compound & case & method & remark & result \\
\hline
otherwise Cl-covered Si(001) with a (2×1) reconstruction & reaction Si2H6(g) → Si2H5* + H* (dissociative adsorption) at the two atoms of one dimer (bare Si and bare Si), 2.36 nm² cell & RPBE//r2SCAN+rVV10 & r2SCAN+rVV10 missed its lab check on barriers & activation energy from the adsorbed state 0.34 eV; ΔETS with reactants at infinite separation as reference 0.33 eV; reverse reaction barrier 1.88 eV \\
a-BN with sp² hybridization & reaction B-N + NH3 → B-NH2 + H-N of one molecule with one B-N bond, at one 1.47 Å bond picked as typical, with the attacked B bonded to 3 N, and the leaving N to 3 B at angles of 110° and 122° to the bond & rev-vdW-DF2 on r2SCAN+rVV10 geometries & barely checked against measurements; the glass is a bond-switching model; other bonds change too; probably about 0.2 eV too low, to judge by coupled cluster on molecules; includes the molecule's move from another atom, where it may react more easily; the attacked bond doesn't fully break & reaction barrier measured from the molecule's most stable state beside the bond 2.22 eV \\
clean Cu(111) & reaction C2H5O* + H2O → EtOH + OH* at a full inhibitor layer of ethanol (bound by EtOH → C2H5O* + ½ H2; 4.7 per nm²), 1.48 nm² cell & optB88-vdW//r2SCAN+rVV10 & r2SCAN+rVV10 missed its lab check on layers' densities and losses; includes a rearrangement of the surface & activation barrier from the adsorbed state 0.31 eV \\
amorphous Al2SiO5 & reaction Si-O + NH3 → Si-NH2 + H-O of one molecule with one Si-O bond, at one 1.57 Å bond picked as typical, with the attacked Si bonded to 4 O, and the leaving O to 1 Si and 1 Al at an angle of 162° to the bond & rev-vdW-DF2 on r2SCAN+rVV10 geometries & barely checked against measurements; a learned potential made the glass; other bonds change too; probably about 0.2 eV too low, to judge by coupled cluster on molecules; the search is unsure in glasses with a metal; includes the molecule's move from another atom, where it may react more easily; the attacked bond doesn't fully break & reaction barrier measured from the molecule's most stable state beside the bond 3.69 eV \\
hydroxylated (0001) surface of hexagonal La2O3 with 10.0 OH groups per nm² & reaction O-H* + O-Hf(C5H5)(NMe2)2* → (O)2Hf(C5H5)(NMe2)* + HNMe2 (later ligand exchange; following O-H* + HfCp(NMe2)3 → O-Hf(C5H5)(NMe2)2* + HNMe2; the grafted Hf is bonded to one O and one OH of the surface), 1.20 nm² cell & r2SCAN+rVV10 & this method missed its lab check on barriers & barrier height 0.24 eV; backward barrier from the adsorbed products 0.40 eV; energetic span δE, max(Ej − Ei) with state j after state i, desorption included 0.66 eV \\
amorphous InGaZnO4 with 6.9 OH/nm² & reaction O-H* + O-AlMe2* → (O)2AlMe* + CH4 (later ligand exchange; following O-H* + AlMe3 → O-AlMe2* + CH4; the grafted Al is bonded to one O and one OH of the surface), 1.16 nm² cell & HSE06-D3(BJ)//r2SCAN+rVV10 & r2SCAN+rVV10 missed its lab check on barriers; one patch of a glass that a learned potential made & barrier height 1.06 eV; backward barrier from the adsorbed products 1.67 eV \\
phosphosilicate glass (PSG) with P:Si = 1:8 (Si32P4O74 model) & reaction Si-O + H2O → Si-OH + H-O of one molecule with one Si-O bond, mean over 3 typical bonds & r2SCAN+rVV10 & barely checked against measurements; the glass is a bond-switching model; probably about 0.2 eV too low, to judge by coupled cluster on molecules & reaction barrier measured from the molecule's most stable state beside the bond 1.78 eV \\
α-cristobalite SiO2(101) surface with 4.9 single silanols/nm² & etch step (*O)3SiH + H2O(g) → (*O)3Si(OH) + H2(g) (H2O replacing H), 1.63 nm² cell & HSE06-D3(BJ)//r2SCAN+rVV10 & r2SCAN+rVV10 missed its lab check on barriers & activation energy from the adsorbed state 1.96 eV; saddle-point energy relative to the separated-reactant asymptote 1.24 eV; backward barrier from the surface-bound products 2.34 eV \\